DFT results

r²SCAN+rVV10 predicts that C20H20Br4I2N4 (P-1) has an electron effective mass along [010] of 1.1 m0, an electron effective mass perpendicular to the bc plane of 4.7 m0 and a m_e* at 11° from c of 36 m0.
r2SCAN predicts that Al4TiO8 (C2/m) has an electron effective mass along [010] of 0.78 m0 and an effective mass of electrons at an angle of 14° to the crystallographic a axis of 48 m0.
r²SCAN+U predicts that hexagonal strontium cobaltate has an electron mass m* in the basal (ab) plane of 9.6 m0 and an electron m* (∥ c) of 7.0 m0.
r2SCAN gives CaNaP₃O₉ (P1̄) an effective mass of electrons at an angle of 5° to the crystallographic a axis of 0.49 m0, an effective mass m_n* for electrons 20° away from [011] of 0.53 m0 and an effective mass m_n* for electrons 19° away from [011̄] of 0.60 m0.
r²SCAN+rVV10 gives KLiPbSe2 (C2/m) an electron effective mass along [010] of 0.19 m0, a m_e* at 12° from c of 0.34 m0 and an electron effective mass m* along a direction tilted 12° from the reciprocal axis a* of 0.64 m0.
r²SCAN+rVV10 predicts that NiAu2(CN)8·8H2O (P-1) has an effective mass m_n* for electrons 16° away from [11̄1] of 1.3 m0, an effective mass m_n* for electrons 21° away from [111] of 2.2 m0 and an effective mass m_n* for electrons 21° away from [101̄] of 5.7 m0.
r²SCAN+rVV10 gives MgCs₂I₂Br₂ (I4/mmm) an electron mass m* in the basal (ab) plane of 0.40 m0 and an electron m* (∥ c) of 2.4 m0.
r²SCAN+U predicts that V₅Mn₇O₁₆ (P2₁/c) has an effective mass of electrons along the crystallographic a axis of 1.1 m0, an electron effective mass along [010] of 2.6 m0 and an electron effective mass perpendicular to the ab plane of 11 m0.
r²SCAN+rVV10 predicts that CdAgCs₂Cl₅ (Cmc2₁) has an effective mass of electrons along the crystallographic a axis of 0.42 m0, an electron effective mass along [010] of 0.50 m0 and an electron m* (∥ c) of 0.54 m0.
r²SCAN+rVV10 predicts that CdK₂BrCl₃ (Immm) has an electron effective mass along [010] of 0.38 m0, an effective mass of electrons along the crystallographic a axis of 0.42 m0 and an electron m* (∥ c) of 1.2 m0.
r²SCAN+U predicts that Li4Mn3Fe(BO3)4 (P1) has a m_e* at 15° from c of 0.60 m0, an effective mass of electrons at an angle of 15° to the crystallographic a axis of 0.78 m0 and an electron effective mass at 10° from the normal to the ac plane of 0.99 m0.
r2SCAN gives lithium thioantimonate(III) (Li₃SbS₃) (Pna2₁) an electron m* (∥ c) of 0.43 m0, an electron effective mass along [010] of 0.87 m0 and an effective mass of electrons along the crystallographic a axis of 1.7 m0.
r²SCAN+U predicts that UK₂I₄Br₂ (C2/m) has an effective mass of electrons at an angle of 10° to the crystallographic a axis of 11 m0 and an electron effective mass along [010] of 28 m0.
r2SCAN gives AlBiSr₂O₆ (I4/m) an electron mass m* in the basal (ab) plane of 0.43 m0 and an electron m* (∥ c) of 0.35 m0.
r²SCAN+rVV10 gives Rb3Au3Sb2 (R-3m) an electron mass m* in the basal (ab) plane of 0.23 m0 and an electron m* (∥ c) of 1.4 m0.
r2SCAN predicts that La₂SrO₄ (Cmcm) has an effective mass of electrons along the crystallographic a axis of 0.65 m0, an electron effective mass along [010] of 0.88 m0 and an electron m* (∥ c) of 1.5 m0.
r2SCAN predicts that calcium molybdenum oxide (CaMoO₄) (I4₁/amd) has an electron mass m* in the basal (ab) plane of 1.3 m0 and an electron m* (∥ c) of 1.1 m0.
r²SCAN+rVV10 predicts that Na4AgAt5 (R-3m) has an electron mass m* in the basal (ab) plane of 0.19 m0 and an electron m* (∥ c) of 0.26 m0.
r2SCAN gives Ag2MnSnS4 (I-4) an electron mass m* in the basal (ab) plane of 0.25 m0 and an electron m* (∥ c) of 0.27 m0.
r²SCAN+rVV10 gives Au₆TlCs₃S₅ (P31m) an electron mass m* in the basal (ab) plane of 0.91 m0 and an electron m* (∥ c) of 0.88 m0.
r²SCAN+rVV10 gives TlAgIn2Cl8 (R-3) an electron mass m* in the basal (ab) plane of 0.59 m0 and an electron m* (∥ c) of 3.7 m0.
r2SCAN gives CrGdPoO₆ (P3̄1c) an electron mass m* in the basal (ab) plane of 6.8 m0 and an electron m* (∥ c) of 4.8 m0.
r2SCAN predicts that Sr₆PtC₂N₇ (P2₁2₁2) has an electron m* (∥ c) of 16 m0 and an electron effective mass along [010] of 48 m0.
r2SCAN predicts that MgAlO₅As (C2/c) has an electron effective mass along [010] of 0.42 m0, an electron effective mass m* along a direction tilted 7° from the reciprocal axis a* of 0.45 m0 and a m_e* at 7° from c of 0.49 m0.